DFT results

Within DD-PBE0 on HSE06 geometries, antisite B on the N sublattice (B$_{N}$) in zinc blende BN (charge +1, spin 1/2, about Cs symmetry, nucleus: N with 4 B at 1.52 to 1.58 Å, 2.64 Å from the atom with the most spin, mean of 2 alike) (remark: the ground state is unsure; the sign means little, as η is near 1) is found to have an e²Qq/h (¹⁴N) of 0.26 MHz.